Calculated properties

r²SCAN molecular dynamics run on bare p(2×2) buckled-dimer (100) surface of silicon modified by adding 8.5 chlorine atoms per square nanometer, recoil ejection of Cl from the surface, PKA: outermost Cl with 1 Cl–Si bond to the surface, direction: outward normal, cell: 1.18 nm², temperature: 0 K (remark: not checked against measurements) finished: outward kinetic energy left to the Cl3Si once it has escaped (estimated after a recoil of 5.229 eV) = 0.34 eV, outward kinetic energy left to the Cl3Si once it has escaped (estimated after a recoil of 6.067 eV) = 0.48 eV, outward kinetic energy left to the Cl3Si once it has escaped (estimated after a recoil of 6.401 eV) = 0.41 eV